Formula & Case & Theory & Remark & Result \\
\hline
gas-phase reaction MgCp2(OH2) → MgCp2 + H2O & - & a collision-limit estimate on r²SCAN-D4//PBE0-D3(BJ) & not checked against measurements & log10 of an upper bound on the high-pressure rate constant in s⁻¹ at 200 °C 12.8 \\
gas-phase reaction In(iPr-amd) → In + iPr-amd & iPr-amd: N,N'-diisopropylacetamidinato & a collision-limit estimate on ωB97M-V//PBE0-D3(BJ) & not checked against measurements; spin-orbit coupling is treated only roughly & log10 of an upper bound on the high-pressure rate constant in s⁻¹ at 200 °C -18.2; log10 of an upper bound on the high-pressure rate constant in s⁻¹ at 300 °C -12.1; log10 of an upper bound on the high-pressure rate constant in s⁻¹ at 400 °C -7.8 \\
gas-phase reaction TiMe → Ti + Me & - & a collision-limit estimate on ωB97M(2)//PBE0-D3(BJ) & not checked against measurements; a ground state's spin is unsure & log10 of an upper bound on the high-pressure rate constant in s⁻¹ at 200 °C -6.6; log10 of an upper bound on the high-pressure rate constant in s⁻¹ at 300 °C -2.7; log10 of an upper bound on the high-pressure rate constant in s⁻¹ at 400 °C 0.1 \\
gas-phase reaction [ZnHMe]2 → 2 ZnHMe & - & a collision-limit estimate on r²SCAN-D4//PBE0-D3(BJ) & not checked against measurements & log10 of an upper bound on the high-pressure rate constant in s⁻¹ at 200 °C 11.6; log10 of an upper bound on the high-pressure rate constant in s⁻¹ at 300 °C 12.5 \\
gas-phase reaction GaCl2(NEtMe) → GaCl2 + NEtMe & - & a collision-limit estimate on PBE0-D3(BJ) & not checked against measurements & log10 of an upper bound on the high-pressure rate constant in s⁻¹ at 200 °C -12.6; log10 of an upper bound on the high-pressure rate constant in s⁻¹ at 300 °C -7.0; log10 of an upper bound on the high-pressure rate constant in s⁻¹ at 400 °C -3.1 \\
gas-phase reaction [ZnMe(NEt2)]2 → 2 ZnMe(NEt2) & - & a collision-limit estimate on PBE0-D3(BJ) & not checked against measurements & log10 of an upper bound on the high-pressure rate constant in s⁻¹ at 200 °C 7.0; log10 of an upper bound on the high-pressure rate constant in s⁻¹ at 300 °C 9.2; log10 of an upper bound on the high-pressure rate constant in s⁻¹ at 400 °C 10.7 \\
gas-phase reaction ReI6 → ReI5 + I & - & a collision-limit estimate on PBE0-D3(BJ) & not checked against measurements; the functionals disagree widely; a species has a lower, rearranged form & log10 of an upper bound on the high-pressure rate constant in s⁻¹ at 200 °C 12.3 \\
gas-phase reaction WOCl4(OMe2) → WOCl4 + Me2O & - & a collision-limit estimate on CCSD(T)//PBE0-D3(BJ) & not checked against measurements & log10 of an upper bound on the high-pressure rate constant in s⁻¹ at 200 °C 10.0; log10 of an upper bound on the high-pressure rate constant in s⁻¹ at 300 °C 11.3; log10 of an upper bound on the high-pressure rate constant in s⁻¹ at 400 °C 12.3 \\